[DFT (r2SCAN)] Zn6Ni [Cmcm], Cd_Zn defect (next to 2 Ni and 7 Zn), 1 in 24: density of electronic states g(E) within roughly 0.4 eV on either side of the Fermi level = 0.251 states/eV per atom
[DFT-PBEsol] (100) Sn2Pb3Se2Te3 surface [C2/m], 12.7 Å film: ionization potential (IP) = 4.28 eV
[DFT (r2SCAN)] NiCo4Sc5 [P4/mmm]: cell length a = 3.143 angstrom, lattice parameter c = 15.68 angstrom
[hybrid DFT (HSE06)] (010) HgAg2SiSe3Te surface [Cm], 16.7 Å film: average nearest-neighbor distance = 2.445 angstrom, z_max − z_min of the slab's atomic positions = 16.47 angstrom, separation of the closest pair of atoms = 2.208 angstrom
[DFT (r2SCAN)] HfS3 (hafnium trisulphide) [P2_1/m], Pb_S defect (site 2 of 3), 1 in 24: calculated ε(lowest unoccupied) − ε(highest occupied) = 0.000 eV
[PET-MAD-S 1.6 (machine-learned potential)] ZnPd5Hf [P4/mmm], Vac_Pd^{0} defect (12-fold site), 28-atom cell, from the pure elements: energy of formation = 1.83 eV
[PBEsol+DMFT] ZrFeF6 [Fm-3m], Ti_Zr defect, 1 in 4: maximum dynamically screened moment of a d shell in the paramagnetic state = 3.907 Bohr magnetons, maximum short-time (τ = 0) d-shell moment = 3.919 Bohr magnetons
[DFT (r2SCAN)] PrRu2P2 [I4/mmm] (remark: doubtful: it relaxed to a cell whose proportions differ from the given one's by over 8%): density of electronic states g(E) within roughly 0.4 eV on either side of the Fermi level = 0.684 states/eV per atom, spin polarisation of the electronic states near the Fermi level = 38.80 %, maximum site-projected spin moment = 2.095 Bohr magnetons